## lithium calcium silver chloride (LiCa2AgCl6) (#146), under biaxial strain of +2% in the (0001) plane
optPBE-vdW results
mean electron mass: 0.55 electron masses

## SrSiCl6 (#225)
LDA results
mean electron mass: 0.43 electron masses

## CO2-III (#64), at 2 gigapascals
rVV10 results
mean electron mass: 0.74 electron masses

## GeFBr (#11), same cell size and shape as SnFBr
HSE06 results
mean electron mass: 0.76 electron masses

## C2H8MgN2O4S2 (P21/c), at 8 GPa
rVV10 results
mean electron mass: 1.14 electron masses

## potassium niobium oxide (K3NbO4) (#121)
r2SCAN results
mean electron mass: 0.65 electron masses

## strontium magnesium phosphide (SrMg5P4) (#164)
TPSS results
mean electron mass: 0.44 electron masses

## VInO4-V
optB88-vdW results
mean electron mass: 2.42 electron masses

## Cd4Te2SSe (#8)
r2SCAN results
mean electron mass: 0.10 electron masses

## zinc bromide (ZnBr3) (#5)
LDA results
remark: doubtful
mean electron mass: 1.19 electron masses

## C12H18Cd2Cl4N6Se2 (#2)
HSE06+D3(BJ) results
remark: doubtful
mean electron mass: 2.90 electron masses

## Mg4Sn3GeN8 (P1)
PBEsol results
mean electron mass: 0.17 electron masses

## MgBeSnPbP4 (Aem2)
SG4 results
remark: doubtful: the gap is so narrow that the bands may be inverted
mean electron mass: 0.19 electron masses

## C6H12N2O8 (#2)
rVV10 results
remark: doubtful
mean electron mass: 5.51 electron masses

## SnGeSi4 (#8)
r2SCAN results
remark: doubtful
mean electron mass: 0.26 electron masses

## C3H9Br2ITe (C2/c)
r2SCAN results
remark: doubtful
mean electron mass: 5.67 electron masses